Within HSE06 on r2SCAN+rVV10 geometries, polar orthorhombic (Pca21) Hf0.5Zr0.5O2 with Ce on 12.5% of the cation sites ((111) film at +2% biaxial strain, one quasi-random Hf14Zr14Ce4O64 cell, uniform polarization reversal through the tetragonal structure) is found to have a calculated band gap (at the transition state) of 4.0 eV.
Within HSE06 on r2SCAN+rVV10 geometries, P-substituted TiO2 (rutile phase, 4 P replacing Ti, 1 Ti vacancy, 12 f.u. cell) (minimum-energy configuration among those examined, symmetry C2, at zero applied stress) (remark: not checked against measurements; the rutile cell is partly reconstructed) is found to have a calculated band gap of 4.1 eV.
antipolar Pbca-HfO2 with 6.25% of the host cations replaced by aluminum and 6.25% by niobium (lattice-matched to the polar phase's (001) plane under +2% biaxial strain, own minimum-energy orientation, cation disorder from a single Hf28Al2Nb2O64 SQS) was studied in HSE06 on r2SCAN+rVV10 geometries (remark: not checked against measurements), where its calculated band gap (counting any defect levels) equals 4.5 eV.
rutile-type TiO2 with 1 substitutional B on the Ti sublattice and 1 interstitial H per 16-formula-unit cell (minimum-energy configuration among those examined, symmetry P1, at zero applied stress) was studied in DD-PBE0 on r2SCAN+rVV10 geometries (remark: not checked against measurements; the rutile cell can't hold a distortion that may lower it), where its calculated band gap equals 3.2 eV.
Within r2SCAN+rVV10, Y-doped rocksalt ZnO with Y on 4.17% of cation sites and charge-compensating cation vacancies on 2.08% (σ = 0, single SQS configuration, Zn45Y2O48) (remark: the same calculation in HSE06 missed its lab check) is found to have a calculated band gap (counting any defect levels) of 1.6 eV.
perovskite SrZrO3 with 4 Zr replaced by Hf in a supercell of 8 formula units (one SQS supercell relaxed to zero stress, P-1 symmetry) was studied in DD-PBE0 on r2SCAN+rVV10 geometries (remark: not checked against measurements), where its calculated band gap equals 6.0 eV.
vacancy-compensated Be-doped Pca2₁ HfO2, Be on 3.12% of cation sites and vacancies on 1.56% of O sites (lattice-matched to the polar phase's (001) plane under +2% biaxial strain, own minimum-energy orientation, cation disorder from a single Hf31BeO63 SQS) was studied in LDA (remark: not checked against measurements), where its calculated band gap (counting any defect levels) equals 3.8 eV.
Within HSE06, tetragonal HfO2:La,V (P42/nmc, 3.12% La and 3.12% V relative to all cations) (σ = 0, single SQS configuration, Hf30LaVO64) (remark: not checked against measurements; the tetragonal cell is distorted, and is tetragonal only on average) is found to have a calculated band gap (counting any defect levels) of 4.0 eV.